First-principles data

HSE06 + spin-orbit coupling gives hole carriers in xenotime-type scandium(III) phosphate a Seebeck coefficient at 600 K and a carrier concentration of 1e+18 cm⁻³ of 752 μV K⁻¹, a Seebeck coefficient at 600 K and a carrier concentration of 1e+19 cm⁻³ of 554 μV K⁻¹, a Seebeck coefficient at 600 K and a carrier concentration of 1e+20 cm⁻³ of 358 μV K⁻¹ and a Seebeck coefficient at 600 K and a carrier concentration of 1e+21 cm⁻³ of 186 μV K⁻¹.
r2SCAN + spin-orbit coupling predicts that hole carriers in bismuthyl nitrate (#39) (remark: The holes are so heavy that they may hop rather than move in bands, which the calculation assumes) has a Seebeck coefficient at 600 K and a carrier concentration of 1e+18 cm⁻³ of 840 μV K⁻¹, a Seebeck coefficient at 600 K and a carrier concentration of 1e+19 cm⁻³ of 642 μV K⁻¹, a Seebeck coefficient at 600 K and a carrier concentration of 1e+20 cm⁻³ of 443 μV K⁻¹ and a Seebeck coefficient at 600 K and a carrier concentration of 1e+21 cm⁻³ of 244 μV K⁻¹.
r2SCAN + spin-orbit coupling gives hole carriers in CdSe4Zn3 (#215) a Seebeck coefficient at 600 K and a carrier concentration of 1e+18 cm⁻³ of 617 μV K⁻¹, a Seebeck coefficient at 600 K and a carrier concentration of 1e+19 cm⁻³ of 420 μV K⁻¹, a Seebeck coefficient at 600 K and a carrier concentration of 1e+20 cm⁻³ of 232 μV K⁻¹ and a Seebeck coefficient at 600 K and a carrier concentration of 1e+21 cm⁻³ of 96 μV K⁻¹.
r2SCAN + spin-orbit coupling predicts that n-type carriers in Ba3GeO5 (#140) has a Seebeck coefficient at 600 K and a carrier concentration of 1e+18 cm⁻³ of -550 μV K⁻¹, a Seebeck coefficient at 600 K and a carrier concentration of 1e+19 cm⁻³ of -358 μV K⁻¹, a Seebeck coefficient at 600 K and a carrier concentration of 1e+20 cm⁻³ of -208 μV K⁻¹ and a Seebeck coefficient at 600 K and a carrier concentration of 1e+21 cm⁻³ of -119 μV K⁻¹.
HSE06 + spin-orbit coupling predicts that n-type carriers in F6RhSc (#148) has a Seebeck coefficient at 600 K and a carrier concentration of 1e+18 cm⁻³ of -803 μV K⁻¹, a Seebeck coefficient at 600 K and a carrier concentration of 1e+19 cm⁻³ of -605 μV K⁻¹, a Seebeck coefficient at 600 K and a carrier concentration of 1e+20 cm⁻³ of -406 μV K⁻¹ and a Seebeck coefficient at 600 K and a carrier concentration of 1e+21 cm⁻³ of -208 μV K⁻¹.
r2SCAN + spin-orbit coupling predicts that n-type carriers in MgO4RhSc (#74) has a Seebeck coefficient at 600 K and a carrier concentration of 1e+18 cm⁻³ of -595 μV K⁻¹, a Seebeck coefficient at 600 K and a carrier concentration of 1e+19 cm⁻³ of -400 μV K⁻¹, a Seebeck coefficient at 600 K and a carrier concentration of 1e+20 cm⁻³ of -231 μV K⁻¹ and a Seebeck coefficient at 600 K and a carrier concentration of 1e+21 cm⁻³ of -117 μV K⁻¹.
r2SCAN + spin-orbit coupling predicts that electrons in NaSbF6 (Fm-3m) has a Seebeck coefficient at 600 K and a carrier concentration of 1e+18 cm⁻³ of -568 μV K⁻¹, a Seebeck coefficient at 600 K and a carrier concentration of 1e+19 cm⁻³ of -371 μV K⁻¹, a Seebeck coefficient at 600 K and a carrier concentration of 1e+20 cm⁻³ of -184 μV K⁻¹ and a Seebeck coefficient at 600 K and a carrier concentration of 1e+21 cm⁻³ of -54 μV K⁻¹.
r2SCAN + spin-orbit coupling predicts that hole carriers in MgPS2Se (#12) has a Seebeck coefficient at 600 K and a carrier concentration of 1e+18 cm⁻³ of 695 μV K⁻¹, a Seebeck coefficient at 600 K and a carrier concentration of 1e+19 cm⁻³ of 497 μV K⁻¹, a Seebeck coefficient at 600 K and a carrier concentration of 1e+20 cm⁻³ of 301 μV K⁻¹ and a Seebeck coefficient at 600 K and a carrier concentration of 1e+21 cm⁻³ of 121 μV K⁻¹.